Computed values

r2SCAN+rVV10 predicts that Ag₂HfI₂Cl₄ (space group P2/c) has a bulk modulus of 12 GPa.
r²SCAN predicts that LiAsTeO₆ (space group P3̄1c) has a bulk modulus of 83 GPa.
r²SCAN predicts that Pt₄AgSn₅ (space group Cmcm) has a bulk modulus of 123 GPa.
r2SCAN+rVV10 gives CsRbIn₂Sb₂Te₂ (space group P1̄) a bulk modulus of 17 GPa.
r2SCAN+rVV10 predicts that Na₄P₂Se₆ (space group P2₁/c) has a bulk modulus of 15 GPa.
r²SCAN gives chalcopyrite GaAlAs₂ a bulk modulus of 74 GPa.
r²SCAN predicts that Hg₂In₃₀O₄₆(O₂) (space group P1) has a bulk modulus of 158 GPa.
r²SCAN gives Pb₂P₂S₆ (space group P2₁/c) a bulk modulus of 34 GPa.
r²SCAN predicts that Rb2Rh2Cu4P5 (space group I4/mmm) has a bulk modulus of 56 GPa.
r2SCAN+U gives Cs₁₅Na₅CoMo₉O₄₀ (space group P1) a bulk modulus of 26 GPa.
r²SCAN predicts that MgSc3ZrN5 (space group Cm) has a bulk modulus of 207 GPa.
r²SCAN predicts that Ba₂VReO₈ (space group I4̄) has a bulk modulus of 67 GPa.
GGA-PBEsol predicts that Ni8C (space group C2/m) has a bulk modulus of 218 GPa.
r²SCAN gives ZnBeS₂ (space group Cm) a bulk modulus of 87 GPa.
r²SCAN gives KZr₂O₂N (space group R3̄m) a bulk modulus of 145 GPa.
r²SCAN predicts that IrPd₂Al₂Bi (space group P4/nmm) has a bulk modulus of 101 GPa.
r²SCAN gives Ag2Ga2TeS3 (space group C2) a bulk modulus of 59 GPa.
r²SCAN gives Ba4SnO6 (space group R-3c) a bulk modulus of 84 GPa.
r²SCAN predicts that P₂O₅ (space group P4₁2₁2) has a bulk modulus of 168 GPa. Experimentally, P2O5 (amorphous) has a bulk modulus of 25.3 GPa.
r2SCAN+rVV10 gives CNS₂F₅ (space group P1̄) a bulk modulus of 11 GPa.
r²SCAN predicts that ScHfAu₂ (space group Fm3̄m) has a bulk modulus of 137 GPa.
r²SCAN gives Zr₂VAl₃ (space group P6₃/mmc) a bulk modulus of 119 GPa.
r2SCAN+rVV10 gives HfZrO₄ (space group P2₁/c) a bulk modulus of 224 GPa.
GGA-PBEsol gives CaLaAlSi (space group Amm2) a bulk modulus of 55 GPa.